Calculated properties

Task: estimate the PBEsol result for KTaO₃ (KTO) (Pm3̄m, cubic) (-1.2% uniaxial strain along [001]) (remark: doubtful: two programs disagree under PBEsol).
Answer: lowest optical phonon at the zone centre (negative if imaginary) -53.23 cm⁻¹

Q: What does SevenNet-l3i5 (machine-learned potential) give for Hf6MoW2Pd3 (Cmmm)?
A: The bulk modulus is 153 GPa.

Q: What does HSE06 give for In₃SbS₂ (Immm, orthorhombic) (at 0.5 GPa) (remark: without LO-TO splitting)?
A: The top optical phonon is 191 cm-1.

Q: What does HISS give for Mg₄CdZnS₆ (P2/m, monoclinic)?
A: The calculated smallest direct gap is 3.319 eV.

Task: estimate the AM05 result for Nb2MoPt (Fm-3m).
Answer: density of states within about 0.2 eV of the Fermi level 1.224 states/eV per atom and mean Fermi velocity 3.490 10⁵ m/s

Q: What does PET-OMAD-S (machine-learned potential) give for ordered Ba₀.₅Sr₀.₅MoO₄ (Pm, monoclinic)?
A: The shear modulus (Hill average) is 15.29 GPa, the Young's modulus (Hill average) is 40.99 GPa, the highest zone-centre vibration of the computed cell is 901.0 cm⁻¹, the energy of mixing from BaMoO4 and SrMoO4 in the P21/m structure is 11.37 meV/atom, the Poisson's ratio (Hill average) is 0.341 and the longitudinal speed of sound in a polycrystal is 3.685 km/s.

Task: estimate the SevenNet-0 (machine-learned potential) result for Si₆CSn₂Ge₃ (C2, monoclinic) (-1.6% biaxial strain in the (001) plane) (remark: without LO-TO splitting).
Answer: top optical phonon 583 cm-1

Task: estimate the r2SCAN+D3(BJ)-ATM result for AuCd₂InSe₄ (Cm, monoclinic).
Answer: volume 27.9 Å³/atom